formula; symmetry; functional; result
trigonal Nb₃C₂; P3̄m1; r2SCAN meta-GGA; worst-axis ρ0λ 81.4 ×10⁻¹⁶ Ω m²
Tl2Mn3Te6; C2/m; r2SCAN+rVV10; "centroid of the occupied Te 5s PDOS (EF = 0) -11.26 eV; Te 5p electron count per atom (filled states) 4.5; centroid of the occupied Te 5p PDOS (EF = 0) -2.76 eV"